Calculated properties

- calcium disulfate(12-1) slab (No. 14): r²SCAN ionization potential 8.11 eV
- NdSmTe3(013) slab (No. 62): r²SCAN+rVV10 (remark: 4f levels left out) ionization potential 4.76 eV
- Ag2MgSnS4(001) slab (No. 121): r²SCAN ionization potential 5.52 eV
- barium cuprate(010) slab (No. 63): r²SCAN ionization potential 2.60 eV
- CuNiMnO4(110) slab (No. 95): r²SCAN+U ionization potential 5.57 eV
- cubic titanium(IV) sulfide(100) slab: r²SCAN ionization potential 6.04 eV
- double perovskite Ca2LuNbO6(10-1) slab: r²SCAN ionization potential 5.78 eV
- copper chromium thiophosphate(001) slab (No. 5): r²SCAN+rVV10 ionization potential 5.57 eV
- ordered Mg0.5Cd0.25Zn0.25S(010) slab (No. 31): r²SCAN+rVV10 ionization potential 6.72 eV
- La3ScO6(21-34) slab (No. 148): r²SCAN ionization potential 4.29 eV
- Tl3VSe2S2(010) slab (No. 42): r²SCAN+rVV10 ionization potential 5.25 eV
- BeAl2GeN4(102) slab (No. 121): r²SCAN ionization potential 5.33 eV